| Crystal | Space group | Method | Theoretical band gap [eV] |
|---|---|---|---|
| Ca₂HfGeO₆ | P4/mmm | PBE | 2.5 |